Computed values

| formula | symmetry | method | result | measured |
|---|---|---|---|---|
| tetragonal chalcocite (Cu2S) | - | DFT-r2SCAN | heat of formation -0.20 eV/atom | Cu2S (α): formation enthalpy -79.5 kJ/mol (298.15 K) |
| AgCo2O4 | Pbcm | r²SCAN+U | magnetic moment 0.00 μ_B/atom | - |